Simulation summary

orthorhombic Cs1 K1 Pd1 Se2 [Imm2, no. 44] | MACE-MPA-0 (machine-learned potential) | V/N 31 Å³ per atom
C50H48N6Se2 [P-1] | PBE0 | calculated smallest valence-to-conduction band gap at the same k-point 1.902 eV
tetragonal Al1 Ga1 N4 Sc2 [P4mm, no. 99] | PET-OMat-S (machine-learned potential) | V/N 10 Å³ per atom
Pb3CdSeTe3 [Cm], +1% biaxial strain in the (001) plane | hybrid DFT (HSE06) | calculated Eg 1.1 eV
orthorhombic Ag2 Ba1 S3 Se1 Si1 [Cmm2, no. 35] | MACE-MPA-0 (machine-learned potential) | ΔHf -0.9 eV/atom
Eu2In6Cd [P-3m1] | DFT-PBEsol | transverse sound velocity vt of the polycrystalline aggregate 1.441 km/s | Debye temperature from elastic constants 163.3 K
Ag2SnSbS4 [P2/m] | DFT (r2SCAN) | ΔHf -0.3 eV/atom
trigonal Cu7 Si2 [P-3m1, no. 164] | DFT (LDA) | near-Fermi-level density of states (DOS, window half-width ≈ 0.2 eV) 0.238 states/eV per atom